First-principles data

When single Na atom on suspended graphene with a one-ring pore (six C atoms removed) and N substituted at its 6 rim sites (where it lands) is calculated with r2SCAN+rVV10, the Bader charge of Na is 0.92 e, the Hirshfeld moment of Na is 0.00 μB, the net spin moment is 0 μB and the shortest Na-N distance is 2.81 Å.
We ran transition-state theory on rev-vdW-DF2//r2SCAN+rVV10 on the reaction O-HfCl3* + H2Se → O-HfCl2(SeH)* + HCl (co-reactant's ligand exchange; following O-H* + HfCl4 → O-HfCl3* + HCl; the grafted Hf is bonded to one O and one OH of the surface) on hydroxylated α-cristobalite SiO<sub>2</sub>(101) with 4.9 single silanols per nm² (1.63 nm² cell) (remark: r2SCAN+rVV10 missed its lab check on barriers; a lower path may exist; the products lie above the transition state) and found that its log10 of the rate constant of crossing the barrier in s⁻¹ (from the adsorbed state, 300 °C) is 4.9 and its log10 of the rate constant of crossing the barrier in s⁻¹ (from the adsorbed state, 400 °C) is 6.0.
We ran r2SCAN on AsGa (space group F-43m, cubic) (in tension along [221], other stresses relaxed) and found that its distance between the Ga-As neighbours that the load stretches most (at 12.5% tensile strain) is 2.663 Å, its distance between the Ga-As neighbours that the load stretches most (at 15% tensile strain) is 2.723 Å, its distance between the Ga-As neighbours that the load stretches most (at 17.5% tensile strain) is 2.800 Å and its distance between the Ga-As neighbours that the load stretches most (at 20% tensile strain) is 2.898 Å.
We ran LAK ΔSCF on r2SCAN geometries on an O atom (of a hydroxyl; neighbours Ga at 1.89 Å (which has 4 O), Ga at 2.00 Å (5 O); H at 0.967 Å; 0.97 Å from the defect) at interstitial H (charge +1; as a hydroxyl; nearest metals Ga at 2.5 Å, Ga at 2.5 Å, Ga at 2.7 Å, Ga at 2.8 Å and Ga at 3.1 Å) in amorphous indium gallium oxide with an atomic In:Ga ratio of 1:5 (remark: a learned potential made the glass; without the cell's charged background, about 0.2 eV higher per unit of positive charge) and found that its core-level O 1s binding-energy shift (relative to its element's mean in the defect-free film) is 1.82 eV.
When the aqueous conversion of [SiF4(OH)]⁻ (trigonal bipyramidal, singlet) to [SiF4(OH)(H2O)]⁻ (octahedral, singlet) (balanced by liquid water) is calculated with PBE0-D3(BJ)/SMD//B3LYP-D4 with no outer waters (remark: not checked against measurements), the standard Gibbs energy change at 25 °C is 34.2 kJ/mol.
When an O atom (bonded to 3 In; 2.47 Å from the defect) at an O vacancy (charge 0; the missing O was bonded to 4 In; nearest metals In at 1.6 Å, In at 1.8 Å, In at 2.2 Å, In at 2.5 Å and In at 3.6 Å) in In<sub>2</sub>O<sub>3</sub> in the amorphous phase is calculated with r2SCAN (remark: not checked against measurements; a learned potential made the glass; with the core hole its sign may differ), the initial-state O 1s binding-energy shift (relative to its element's mean in the defect-free film) is -0.18 eV and the initial-state O 1s binding-energy shift (relative to the same atom without the defect) is 0.23 eV.
When an O atom (of a hydroxyl; neighbours Ga at 2.00 Å (which has 5 O), In at 2.28 Å (5 O); H at 0.982 Å; 0.98 Å from the defect) at interstitial H (charge +1; as a hydroxyl; nearest metals Ga at 2.4 Å, In at 2.6 Å, Ga at 2.8 Å, Ga at 2.9 Å and Zn at 3.0 Å) in InGaZnO<sub>4</sub> in the amorphous phase is calculated with r2SCAN ΔSCF (remark: a learned potential made the glass; includes a lasting rearrangement of the glass; without the cell's charged background, about 0.2 eV higher per unit of positive charge), the core-level O 1s binding-energy shift (relative to its element's mean in the defect-free film) is 0.90 eV.
When an O vacancy in the near-interface region of SiO<sub>2</sub> on strained Si<sub>0.75</sub>Ge<sub>0.25</sub>(110) (matched to Si) (0.6 Å into the amorphous SiO2 from interface 2, at a site bonded to 2 Si) is calculated with HSE06 (remark: one site in one model; one charge is only metastable; this method missed its lab check; includes rebonding), the mass-weighted displacement ΔQ between the charge states (+1/0) is 14.4 amu^½ Å.
We ran HSE06 on Ti<sub>Hf</sub> in monoclinic HfO<sub>2</sub> (space group P2<sub>1</sub>/c, monoclinic) (charge -1, spin 1/2, about C1 symmetry, nucleus: Hf with 7 O at 2.07 to 2.26 Å, 3.42 Å from the atom with the most spin) (remark: hardly checked against measurements for such a metal; the isotropic part lacks core polarization) and found that its isotropic ¹⁷⁷Hf hyperfine coupling a is 4.64 MHz and its axial ¹⁷⁷Hf hyperfine coupling b (A∥ = a + 2b) is -0.13 MHz.
We ran optB88-vdW//rev-vdW-DF2 on MeCpH adsorbed on Rh(111) (MeCpH: 1-methylcyclopentadiene) (remark: the same calculation in rev-vdW-DF2 missed its lab check on binding energies) and found that its harmonic free energy of adsorption at 10 Pa (200 °C) is -0.89 eV, its harmonic free energy of adsorption at 10 Pa (300 °C) is -0.60 eV and its harmonic free energy of adsorption at 10 Pa (400 °C) is -0.31 eV.
We ran transition-state theory on HSE06-D3(BJ)//r2SCAN+rVV10 on bis(tert-butylimido)bis(dimethylamido)molybdenum adsorbed on a full inhibitor layer of (dimethylamino)trimethylsilane (bound by SiMe3(NMe2) + H* → SiC3H9* + C2H7N; 2.7 per nm²) on amorphous Al2O3 with 7.2 OH per nm² (1.11 nm² cell) (remark: not checked against measurements; crowded by its periodic images; one patch of a glass that a learned potential made; the slab has a lower form; with estimated vibrations) and found that its Arrhenius activation energy of molecular desorption (250 °C) is 0.89 eV, its log10 of the rate constant of molecular desorption in s⁻¹ (150 °C) is 9.1, its log10 of the rate constant of molecular desorption in s⁻¹ (250 °C) is 11.1 and its log10 of the rate constant of molecular desorption in s⁻¹ (350 °C) is 12.5.
We ran transition-state theory on ωB97M-V//PBE0-D3(BJ) with Lindemann falloff on the gas-phase reaction Al(N(CH3)2)Cl2 → AlHCl2 + CH3NCH2 (remark: this method missed its lab check on main-group rates; the saddle lies below the separated products) and found that its log10 of the rate constant in s⁻¹ (300 °C, in 100 Pa of N2) is -1.8.
We ran ωB97M-V without VV10//ωB97X-D3(BJ) on gaseous PH2(OH) (name: hydroxyphosphine) (remark: not checked against measurements) and found that its mean static electronic polarizability is 4.96 Å³.
When a Zn atom (bonded to 4 O; 3.52 Å from the defect) at an O vacancy holding one H (charge -1; as H on metal; the missing O was bonded to 1 In and 2 Ga; nearest metals Ga at 2.0 Å, In at 2.1 Å, Ga at 2.2 Å, Ga at 2.6 Å and Ga at 3.4 Å) in amorphous In-Ga-Zn oxide (In:Ga:Zn = 2:3:1) is calculated with LAK on r2SCAN geometries (remark: such values missed their lab check; a learned potential made the glass; it may ionize in a larger cell; metals trap two of the electrons, and in HSE06 such forms are almost never as stable as charge +1), the quadrupole coupling C_Q of ⁶⁷Zn is -33.2 MHz.
We ran ωB97M-V//ωB97X-D3(BJ) on gaseous SiMe (name: methylsilicon) and found that its change in the cation's energy on relaxing from the neutral's geometry is -0.09 eV and its change in the anion's energy on relaxing from the neutral's geometry is -0.08 eV.
We ran r2SCAN-D4/SMD//B3LYP-D4 with no outer waters on the aqueous conversion of [HfF5(H2O)2]⁻ (pentagonal bipyramidal, singlet) to [HfF5(H2O)]⁻ (octahedral, singlet) (balanced by liquid water) (remark: not checked against measurements) and found that its standard Gibbs energy change at 25 °C is -16.8 kJ/mol.